formula & symmetry & system & method & remark & result \\
\hline
TiSi2 (titanium disilicide) & #70 & one F atom captured by the Si monovacancy, 2 Ti and 1 Si around F, counting Si vacancy formation relative to pure Si, F supplied by HF with loss of H2 & RPBE on rescaled r2SCAN geometries & not checked against measurements & solution energy without ZPE correction 2.49 eV; dissolution energy with r2SCAN zero-point correction 2.42 eV \\
CoAl (cobalt monoaluminide) & #221 & one Cl atom captured by the Al monovacancy, 8 Co and 1 Al around the Cl atom, energy to form the vacancy counted, Cl2 gas as the Cl source, removed Al placed in a pure Al reservoir & PBEsol on rescaled r2SCAN geometries & not checked against measurements; run without spin, though r2SCAN would give the crystal moments & solution energy without ZPE correction 4.53 eV; dissolution energy with r2SCAN zero-point correction 4.56 eV \\
CuAl2 & I4/mcm & interstitial I, most stable site, I taken from HI with release of H2 & r2SCAN+rVV10 on rescaled r2SCAN geometries & not checked against measurements; the small cell strains the interstitial, raising its energy & solution energy without ZPE correction 4.49 eV; dissolution energy with r2SCAN zero-point correction 4.51 eV \\
a-BN (sp²) & - & one N2 molecule, energetically preferred site in one glass model, centered 2.74 Å from the nearest atom of the unperturbed network, closest approach N–B at 2.82 Å & PBE0-D3(BJ) on r2SCAN+rVV10 geometries & not checked against measurements; the glass is a bond-switching model; for the intact gas, which may also react with the glass & dissolution energy (referenced to the free gas, negative if favorable) 0.11 eV \\
a-Al3O3N & - & one H2 molecule, energetically preferred site in one glass model, centered 2.54 Å from the nearest atom of the unperturbed network, closest approach H–O at 2.24 Å & r2SCAN on r2SCAN+rVV10 geometries & not checked against measurements; a learned potential made the glass; for the intact gas, which may also react with the glass & dissolution energy (referenced to the free gas, negative if favorable) 0.16 eV \\
an extra Zn atom in amorphous SiO2 of low density & - & charge +2, Fermi level at mid-gap, mean over cells' lowest sites & PBEsol on r2SCAN geometries & not checked against measurements; the glass is a bond-switching model & solution energy referenced to bulk Zn 3.28 eV; dissolution energy with respect to a free Zn atom 1.70 eV \\
porous organosilicate glass (SiCOH) with a CH3:Si ratio of 2:3 (Si27C18O45H54 model) & - & one HCl molecule, energetically preferred site in one glass model, centered 2.9 Å from the nearest atom of the unperturbed network, closest approach H–O at 1.89 Å & r2SCAN on r2SCAN+rVV10 geometries & not checked against measurements; the glass is a bond-switching model & dissolution energy (referenced to the free gas, negative if favorable) -0.23 eV \\
a-SiO2 with a low mass density & - & one HF molecule, energetically preferred site in one glass model, centered 2.49 Å from the nearest atom of the unperturbed network, closest approach H–O at 1.59 Å & rev-vdW-DF2 on r2SCAN+rVV10 geometries & not checked against measurements; the glass is a bond-switching model & dissolution energy (referenced to the free gas, negative if favorable) -0.44 eV \\